First-principles data

Within r2SCAN, BaAl2P2 (space group P21/m) is found to have an elastic constant C$_{11}$ of 88.9 GPa, an elastic constant C$_{12}$ of 43.7 GPa, an elastic constant C$_{13}$ of 30.6 GPa, an elastic constant C$_{22}$ of 120 GPa, an elastic constant C$_{23}$ of 15.1 GPa and an elastic constant C$_{33}$ of 109 GPa.